Computed values

[our DFT code (r2SCAN)] GaAs:Be (N_Be = 10^16.2 cm⁻³, T_growth = 900 °C, anion share = 0) (remark: in holes, at the solubility limit): log₁₀ of the upper limit on doping in cm⁻³ = 19.88
[VASP (PBEsol)] SnSe:Na (N_Na = 10^17 cm⁻³, T_growth = 490 °C, anion share = 1) (remark: in holes, at the solubility limit): log₁₀ of the upper limit on doping in cm⁻³ = 20.63
[VASP (PBEsol)] ZnTe:Li (N_Li = 10^19 cm⁻³, T_growth = 800 °C, anion share = 1) (remark: in holes, at the solubility limit): log₁₀ of the upper limit on doping in cm⁻³ = 20.28
[VASP (PBEsol)] Ge, doped with 10^20.1 cm⁻³ Ga, grown at 800 °C (remark: in holes, at the solubility limit): log₁₀ of the upper limit on doping in cm⁻³ = 20.90